First-principles data

| formula | system | functional | remark | E$_{ads}$ of both co-adsorbed molecules before reaction (negative if bound) [eV] | E(separated products) − E(separated reactants) [eV] | overall reaction energy at the best site found, separated reactants to separated products [eV] | reaction energy from separated reactants to adsorbed products, before desorption [eV] | total desorption energy of the two gaseous products [eV] |
|---|---|---|---|---|---|---|---|---|
| α-cristobalite SiO2(101) with 4.9 single silanols per nm² | reaction O-SbCl2* + H2O + H2O → O-SbCl(OH)* + HCl + H2O (co-reactant's ligand exchange; following O-H* + SbCl3 → O-SbCl2* + HCl; the grafted Sb is bonded to one O of the surface), 1.63 nm² cell | HSE06-D3(BJ)//r2SCAN+rVV10 | not checked against measurements | -1.25 | 0.63 | 0.41 | -0.64 | 1.27 |